intermetallic ZrVMoGa4 in I-4m2; r²SCAN; aggregate shear-wave velocity VS 3.411 km s⁻¹; Debye characteristic temperature from elastic data 450.9 K
Hf4SiC2 in Cmcm; PBEsol; aggregate shear-wave velocity VS 3.081 km s⁻¹; Debye characteristic temperature from elastic data 411.7 K
intermetallic Ta2NiPd3Au2 in C222; r²SCAN; aggregate shear-wave velocity VS 2.117 km s⁻¹; Debye characteristic temperature from elastic data 285.6 K
Cu4Zn2Si2TeSe7 in P1; PET-OMAD-S (machine-learned potential); aggregate shear-wave velocity VS 2.278 km s⁻¹; Debye characteristic temperature from elastic data 273.6 K
SrPS4 in P-1; PBEsol; aggregate shear-wave velocity VS 1.714 km s⁻¹; Debye characteristic temperature from elastic data 197.7 K
ordered Hf0.5Zr0.5Pt8 in C2/m; MACE-MPA-0 (machine-learned potential); aggregate shear-wave velocity VS 1.932 km s⁻¹; Debye characteristic temperature from elastic data 256.8 K
AgBi2O3F in P21/m; PBEsol; aggregate shear-wave velocity VS 1.604 km s⁻¹; Debye characteristic temperature from elastic data 211.6 K
La5As3PSb in Cm; MACE-MPA-0 (machine-learned potential); aggregate shear-wave velocity VS 2.607 km s⁻¹; Debye characteristic temperature from elastic data 275.3 K
intermetallic YRhZn3Cd in R3m; PET-OMat-S (machine-learned potential); aggregate shear-wave velocity VS 2.409 km s⁻¹; Debye characteristic temperature from elastic data 308.2 K
intermetallic Sc3Hf in Pmmn; PBEsol; aggregate shear-wave velocity VS 2.668 km s⁻¹; Debye characteristic temperature from elastic data 311.2 K
Nb7Fe6 mu phase; PBEsol; aggregate shear-wave velocity VS 2.869 km s⁻¹; Debye characteristic temperature from elastic data 397.0 K
PtNi2Cu3 in P3m1; PBEsol; aggregate shear-wave velocity VS 2.691 km s⁻¹; Debye characteristic temperature from elastic data 393.5 K
Sc4CSeS2 in Cmmm; r²SCAN; aggregate shear-wave velocity VS 4.420 km s⁻¹; Debye characteristic temperature from elastic data 564.9 K
Pd5Pt3Te12 (palladium platinum telluride) in Pm; PET-OMat-S (machine-learned potential); aggregate shear-wave velocity VS 1.502 km s⁻¹; Debye characteristic temperature from elastic data 172.0 K
Rb2CaZn2SeS3 in Cm; PBEsol; aggregate shear-wave velocity VS 2.219 km s⁻¹; Debye characteristic temperature from elastic data 251.0 K
Sr4CdInAg8Ga6 in I-42m; PET-OMat-S (machine-learned potential); aggregate shear-wave velocity VS 1.376 km s⁻¹; Debye characteristic temperature from elastic data 161.8 K
La4Y2SbP3 in Amm2; PET-OMAD-S (machine-learned potential); aggregate shear-wave velocity VS 2.304 km s⁻¹; Debye characteristic temperature from elastic data 258.2 K
HfZr2N (hafnium zirconium nitride) in Immm; PBEsol; aggregate shear-wave velocity VS 2.482 km s⁻¹; Debye characteristic temperature from elastic data 318.7 K
Ba3SrIn4P4 (barium strontium indium phosphide) in I4mm; PET-MAD-S 1.6 (machine-learned potential); aggregate shear-wave velocity VS 1.594 km s⁻¹; Debye characteristic temperature from elastic data 167.3 K
ordered Ir2Si0.75Ge0.25 in Pm; MACE-MPA-0 (machine-learned potential); aggregate shear-wave velocity VS 2.418 km s⁻¹; Debye characteristic temperature from elastic data 338.0 K
Pd3NiSiGe3 in Pm; PET-OMat-S (machine-learned potential); aggregate shear-wave velocity VS 2.340 km s⁻¹; Debye characteristic temperature from elastic data 313.7 K
CsKTl2Se4 in I422; r²SCAN; aggregate shear-wave velocity VS 1.391 km s⁻¹; Debye characteristic temperature from elastic data 144.3 K
Cd3Zn2S2Te3 in Imm2; PBEsol; aggregate shear-wave velocity VS 1.810 km s⁻¹; Debye characteristic temperature from elastic data 200.6 K
Ba2CuZn in Amm2; PBEsol; aggregate shear-wave velocity VS 1.186 km s⁻¹; Debye characteristic temperature from elastic data 124.6 K